DFT results

- sodium gallate (Pna2_1), N_O, at (0.11, 0.16, 0.44), Wyckoff 4a: r2SCAN with HSE06 band edges zero-phonon line for hole capture in charge state -1 3.10 eV, Franck–Condon shift for hole capture at charge -1 0.92 eV, mean phonon energy ħω for hole capture at q = -1 54 meV, lower limit of the Huang-Rhys parameter for hole capture at q = -1 16.9, classical activation energy for non-radiative capture of a hole by the defect with charge -1 1.29 eV, photoluminescence peak energy for radiative recombination of a valence-band hole with the defect in charge state -1 2.18 eV
- zinc-blende cadmium(II) sulfide, S_i: HSE06 (remark: further charges may be stable) full width at half maximum of the emission band at 300 K for electron capture at charge +1 0.42 eV
- BaPt3Au2 (P6/mmm), (0001) slab, outermost layer half a layer of BaAu2, subsurface 3 Pt: r2SCAN surface energy 1.43 J/m2
- Sn3WO6 (C2/c): HSE06 computed energy band gap of an isolated layer 2.64 eV
- NaErS2 (R-3m), P on S's site: HSE06 (remark: further charges may be stable; 4f levels left out) transition level (+2/0) above Ev 0.67 eV, transition level (+2/0) below Ec 2.59 eV, acceptor level (0/-1) above Ev 1.22 eV, acceptor level (0/-1) below Ec 2.03 eV
- Ba2Ir3PdSb4 (P-4m2), (001) slab, outermost layer half a layer of Ba, subsurface Ir: r2SCAN E_vac − EF 1.97 eV
- B2 VRu, (111) slab, outermost layer V, subsurface Ru: r2SCAN E_vac − EF 3.93 eV
- barium hexafluorohafnate (Cmme), S_F, Wyckoff site 8m, x = 0, y = 0.07, z = 0.16: HSE06 (remark: further charges may be stable) transition level (+3/+1) above Ev 3.54 eV, transition level (+3/+1) below Ec 5.98 eV, donor level (+1/0) above Ev 4.29 eV, donor level (+1/0) below Ec 5.24 eV, acceptor level (0/-1) above Ev 4.61 eV, acceptor level (0/-1) below Ec 4.91 eV
- Zn4P6N12S (I-43m), (211) surface, ending in half a plane of N over N and 3 Zn, from the bulk band edges: r2SCAN CBM depth below vacuum 2.43 eV
- CuPSe (Pnma), (011) slab, outermost layer CuP, subsurface Se: r2SCAN E_vac − EF 5.31 eV
- Ni4GeSi3 (P2_1/m), dilute B_Si: r2SCAN heat of solution ΔH_sol at the solubility limit 1.12 eV, solute misfit volume -6.6 Å³ per solute atom
- CoNbO4 (C2/m), (010) slab, outermost layer CoNbO4, subsurface CoNbO4, from the bulk band edges: HSE06 CBM depth below vacuum 4.19 eV